Calculated properties

calcium niobium vanadium oxide Ca$_3$NbVO$_8$ (Cm) by DFT-HSE06 (remark: doubtful: the cell and its end members may not have kept one structure) => energy of mixing from Ca3V2O8 and Ca3Nb2O8 in the C2/m structure 11.46 meV/atom